crystal, space group, system, theory, remark, D(E) averaged from about 0.4 eV below to about 0.4 eV above EF [states/eV per atom]
Si3C, P3m1, -, PBE, -, 0.214
Na2PO8Br, P3, using the Na2PO8Cl cell parameters, WC, doubtful: it relaxed to a cell whose proportions differ from the given one's by over 8%, 0.720